Simulation summary

Q: What does HSEsol give for Cu16Al15SbSe16S16 (C2)?
A: The volume is 19.9 Å³ per atom.